Simulation summary

Task: estimate the r2SCAN result for Ge2La2NbZr [Immm].
Answer: mean atomic volume 24.6 Å³/atom

Task: estimate the r2SCAN+D3(BJ) result for GaAl3AsP2Sb [Cm].
Answer: E_f -0.48 eV atom⁻¹

Q: What does PET-OMAD-S (machine-learned potential) give for Au2ZnSiTe4 [I-42m]?
A: The mean atomic volume is 29.0 Å³/atom.

Q: What does PBEsol give for SrAl2Te2Se2 [Pnc2]?
A: The E_f is -1.02 eV atom⁻¹.

Q: What does PET-OMat-S (machine-learned potential) give for AlSnTa [Imma]?
A: The mean atomic volume is 23.1 Å³/atom.

Task: estimate the GW (G₀W₀@r2SCAN) result for GeO8Ti3 [Pmmm].
Answer: calculated E_gap 2.97 eV

Q: What does r2SCAN give for Zn2CdTe3 [Cmc21]?
A: The E_f is -0.56 eV atom⁻¹.

Q: What does LDA give for CdH6IrNa [F-43m] (at 7.5 GPa)?
A: The mean atomic volume is 8.1 Å³/atom.